Calculated properties

transition-state theory on r2SCAN+rVV10 (no better than guessing on published processes) predicts that the initial uptake of bis(2,4-dimethylpentadienyl)ruthenium with no inhibitor on bare cubic TaN(100), distorted versus amorphous SiO2 with 4.1 OH per nm² (partial pressure of the precursor: 10 Pa) (remark: this method missed its lab check on sticking probabilities; first steps on ideal surfaces, not a film's selectivity; one patch of a glass that a learned potential made; the slab has a lower form; this approach missed its lab check on selectivity; uptake on SiO2 is rough; uptake on TaN(100) may be too high) has a log10 of the uptake rate on TaN(100) over that on SiO2 (150 °C) of 9.6, a log10 of the uptake rate on TaN(100) over that on SiO2 (250 °C) of 7.8 and a log10 of the uptake rate on TaN(100) over that on SiO2 (350 °C) of 7.3.
r2SCAN-D4//ωB97X-D3(BJ) gives the gas-phase dissociative ionization e⁻ + CF3Br → CF2Br + F⁺ + 2 e⁻ a thermochemical threshold energy at 0 K of 22.58 eV.
PBE0-D3(BJ)//ωB97X-D3(BJ) predicts that the gas-phase ion-pair formation e⁻ + InMe2(SiMe3) → InMe(SiMe3)⁺ + CH3⁻ + e⁻ (remark: not checked against measurements) has a thermochemical threshold energy at 0 K of 7.97 eV.
PBEsol on rescaled r2SCAN geometries gives a freestanding 0.43-nm-diameter nanowire oriented along the [100] direction of cobalt monosilicide (P213) (6-atom Co3Si3 repeat unit, axial transport at 300 K) (remark: not checked against measurements; partly reconstructed from the ideal cut; functionals differ widely on its moments) a ballistic conductance (Fermi level shifted by -0.2 eV) of 1.53 G₀, a ballistic conductance (Fermi level shifted by -0.1 eV) of 1.40 G₀, a ballistic conductance (Fermi level shifted by +0.1 eV) of 2.50 G₀ and a ballistic conductance (Fermi level shifted by +0.2 eV) of 3.01 G₀.